Computed values

Pb₃SSeTe [P3m1], (112̄0)-oriented surface, 4.3 Å thick film; r2SCAN meta-GGA; E_vac − E_VBM 4.97 eV